According to HSE06 ΔSCF on r2SCAN geometries, a Ga atom (with a share of the trapped electrons; neighbours O at 1.82, 1.88 and 1.93 Å; nearest metal Ga at 2.43 Å; 1.99 Å from the defect) at an O vacancy holding one H (charge -1; as H on metal; the missing O was bonded to 3 Ga; nearest metals Ga at 1.9 Å, Ga at 1.9 Å, Ga at 2.0 Å, Ga at 2.6 Å and Ga at 3.2 Å) in amorphous Ga2O3 (remark: not checked against measurements; a learned potential made the glass; metals trap two of the electrons; without the cell's charged background, about 0.2 eV higher per unit of positive charge) has a ΔBE(Ga 2p) relative to the Ga mean in the defect-free film of -0.81 eV.
According to LAK ΔSCF on r2SCAN geometries, a Ga atom (neighbours O at 1.83, 1.84, 1.99 and 2.26 Å; H at 1.57 Å; nearest metal In at 3.05 Å; 1.57 Å from the defect) at interstitial H (charge -1; as H on metal; nearest metals Ga at 1.6 Å, In at 2.1 Å, Ga at 3.0 Å, Ga at 3.0 Å and Ga at 3.3 Å) in a-InGaO (In:Ga = 1:5) (remark: not checked against measurements; a learned potential made the glass; usually not the lowest form at this charge; without the cell's charged background, about 0.2 eV higher per unit of positive charge) has a ΔBE(Ga 2p) relative to the Ga mean in the defect-free film of -0.54 eV.
According to HSE06 ΔSCF on r2SCAN geometries, a Ga atom (neighbours O at 1.82, 1.83, 1.85 and 1.88 Å; nearest metal Zn at 2.83 Å) in a-GaZnO (Ga:Zn = 1:1) (quenched, defect-free, sample ID 7) (remark: not checked against measurements; a learned potential made the glass) has a ΔBE(Ga 2p) relative to the Ga mean in the defect-free film of 0.03 eV.
According to HSE06 ΔSCF, a Ga atom (bonded to 3 N at 1.97 to 2.10 Å and 1 Ga at 2.67 Å; 1.8 Å from the defect's centre; 6.4 Å into the GaN from the interface at the Ga face (0001) of GaN) at an N vacancy (charge -1; 6.2 Å into the GaN from the interface at the N face (000-1) of GaN) in a stack of Al0.25Ga0.75N coherently grown on (0001)-oriented GaN (remark: atoms' shifts narrowly missed their lab check; one small model of the interface; the alloy is an ordered stand-in) has a Ga 2p binding energy shift with respect to the same atom without the defect of -0.86 eV.